Calculated properties

* polar orthorhombic (Pca21) HfO2 with La on 6.25% of the cation sites and compensating vacancies on 1.56% of the O sites, with the dopants filling adjacent cation planes in turn, normal to the polar phase's b axis, stress-free, Hf30La2O63 cell, lowest unconstrained path found for polarization reversal in 32 formula units: HSE06 on r2SCAN+rVV10 geometries calculated band gap (at the transition state) 5.60 eV
* C (Fd-3m), As on C's site next to interstitial C, in its lowest form at each charge: HSE transition level above the valence band top at a hydrostatic volume change of -1.5% (0/-1) 4.261 eV, transition level above the valence band top at a hydrostatic volume change of +1.5% (0/-1) 4.237 eV, transition level above the valence band top at -2% biaxial strain in the (001) plane in the most favourable orientation (0/-1) 4.008 eV, transition level above the valence band top at +2% biaxial strain in the (001) plane in the most favourable orientation (0/-1) 3.909 eV, transition level above the valence band top at -1% strain under uniaxial stress along [110] in the most favourable orientation (0/-1) 4.186 eV, transition level above the valence band top at +1% strain under uniaxial stress along [110] in the most favourable orientation (0/-1) 4.157 eV